{"compound": "hexagonal CoGeV", "space_group": "P6₃mc", "method": "PET-OMat-S (machine-learned potential)", "remark": "without LO-TO splitting", "top zone-centre optical mode [cm-1]": 286}